Simulation summary

rev-vdW-DF2 gives SnO (Cmce) an average electron effective mass of 0.30 m₀. SCAN gives the yttrium scandium nitride YScN$_2$ (P4/mmm, no. 123) (remark: doubtful) an average electron effective mass of 0.23 m₀. RPBE+D3 gives ordered CdS$_{0.6}$Se$_{0.4}$ (Cm, no. 8) an average electron effective mass of 0.11 m₀. DFT (r2SCAN) predicts that the tin tungsten oxide SnWO$_5$ (I4mm, no. 107) has an average electron effective mass of 1.33 m₀. DFT-PBE predicts that the scandium gallium oxide ScGaO$_3$ (R32, no. 155) (at 4 GPa) has an average electron effective mass of 0.44 m₀. DFT (LDA) gives ordered Hf$_{0.75}$Zr$_{0.25}$O$_2$ (P$\bar{4}$m2, no. 115) (+1.6% biaxial strain parallel to (110), zero out-of-plane strain) an average electron effective mass of 0.90 m₀. DFT-PBEsol gives AlZr2NbO8 (I-4) an average electron effective mass of 1.34 m₀. WC predicts that the titanium palladium platinum germanide Ti$_4$PdPt$_3$Ge$_4$ (P$\bar{4}$3m, no. 215) has an average electron effective mass of 0.54 m₀.